First-principles data

| Formula | Space group | Functional | Formation energy per atom [eV/atom] |
|---|---|---|---|
| Pb$_2$ThO$_4$ (lead thorium oxide) | I4/mmm | r²SCAN+rVV10 | -2.51 |